Simulation summary

1. Pt3Rh4Ni2 (space group C2/m): r2SCAN meta-GGA shortest Ni–Pt distance 2.61 Å, shortest Ni–Rh distance 2.66 Å, shortest Rh–Pt distance 2.67 Å, smallest rhodium–rhodium separation d_min 2.67 Å
2. Sr2SiSe4 (space group Ama2): r2SCAN+rVV10 shortest Si–Se distance 2.28 Å, shortest Sr–Se distance 2.97 Å
3. Ag5KCl6 (space group C2/m): r2SCAN meta-GGA shortest Ag–Cl distance 2.63 Å, shortest K–Cl distance 3.01 Å
4. BiPd5Se2 (space group I4/mmm): r2SCAN+rVV10 shortest Pd–Se distance 2.47 Å, shortest Pd–Bi distance 2.87 Å, smallest palladium–palladium separation d_min 2.87 Å
5. Ti2LiO4 (space group P2/m): r2SCAN+U shortest Ti–O distance 1.97 Å, shortest Li–O distance 1.99 Å
6. C8H11NO2S (space group P-1): r2SCAN+rVV10 shortest H–N distance 1.02 Å, shortest C–H distance 1.08 Å, smallest carbon–carbon separation d_min 1.39 Å, shortest O–S distance 1.44 Å
7. PbIn4Sr3 (space group Cmcm): r2SCAN meta-GGA smallest indium–indium separation d_min 2.97 Å, shortest In–Pb distance 3.03 Å, shortest Sr–Pb distance 3.48 Å, shortest Sr–In distance 3.50 Å
8. Ag4MgCa3 (space group P4/mmm): r2SCAN meta-GGA shortest Ca–Ag distance 3.04 Å, shortest Mg–Ag distance 3.04 Å
9. CsGeVI6 (space group C2): r2SCAN+U+rVV10 shortest V–I distance 2.78 Å, shortest Ge–I distance 2.95 Å, shortest Cs–I distance 3.77 Å
10. In3Cu2Mg4 (space group C2/m): r2SCAN meta-GGA shortest Cu–In distance 2.70 Å, shortest Mg–Cu distance 2.72 Å
11. Cu2PtSc8 (space group C2/m): r2SCAN meta-GGA shortest Sc–Cu distance 2.55 Å, shortest Sc–Pt distance 2.75 Å
12. InHg2CsBr8 (space group P-1): r2SCAN+rVV10 shortest Hg–Br distance 2.55 Å, shortest In–Br distance 2.55 Å, shortest Cs–Br distance 3.77 Å
13. NiV3P4 (space group Pm): r2SCAN meta-GGA shortest V–P distance 2.30 Å, shortest Ni–P distance 2.32 Å
14. MnCuAu6 (space group C2/m): r2SCAN meta-GGA shortest Cu–Au distance 2.81 Å, smallest gold–gold separation d_min 2.82 Å, shortest Mn–Au distance 2.86 Å
15. PuCaNa2Cl8 (space group P2/m): r2SCAN+rVV10 shortest Pu–Cl distance 2.59 Å, shortest Ca–Cl distance 2.61 Å, shortest Na–Cl distance 2.66 Å
16. Ni10HfSr (space group Pmmm): r2SCAN meta-GGA smallest nickel–nickel separation d_min 2.33 Å, shortest Hf–Ni distance 2.64 Å, shortest Sr–Ni distance 2.88 Å
17. CaI2·4H2O (space group P2_1/c): r2SCAN+rVV10 shortest O–H distance 0.97 Å, shortest Ca–O distance 2.32 Å, shortest H–I distance 2.55 Å
18. Au4RuY5 (space group P4/mmm): r2SCAN meta-GGA shortest Y–Ru distance 2.98 Å, shortest Y–Au distance 3.08 Å
19. Fe9ZrLa2 (space group R-3m): r2SCAN meta-GGA smallest iron–iron separation d_min 2.46 Å, shortest Zr–Fe distance 2.94 Å, shortest La–Fe distance 3.00 Å
20. Al3PmSrO7 (space group Cmm2): r2SCAN meta-GGA shortest Al–O distance 1.72 Å, shortest Pm–O distance 2.33 Å, shortest Sr–O distance 2.54 Å
21. Mo2CaO4 (space group Pnma): r2SCAN+U shortest Mo–O distance 2.08 Å, shortest Ca–O distance 2.39 Å
22. C17H16ClCuN3O2 (space group P2_1): r2SCAN+rVV10 shortest N–H distance 1.02 Å, shortest H–C distance 1.08 Å, shortest C–O distance 1.23 Å, shortest N–C distance 1.34 Å, smallest carbon–carbon separation d_min 1.37 Å, shortest Cu–O distance 1.94 Å
23. Pt2Ni5Fe2 (space group C2/m): r2SCAN meta-GGA shortest Fe–Ni distance 2.46 Å, shortest Ni–Pt distance 2.51 Å
24. CdTe (space group Pnma): r2SCAN+rVV10 shortest Cd–Te distance 2.81 Å